Simulation summary

crystal  space group  system  method  theoretical band gap [eV]  measured
InAu2SbBi2  R3m  -  r2SCAN meta-GGA  0.0  -
indium phosphide  P4₂/mnm  (001) facet, 18.7 Å thick film  r2SCAN+D3(BJ)  1.1  InP (F-43m): band gap = 1.3 eV (p-type)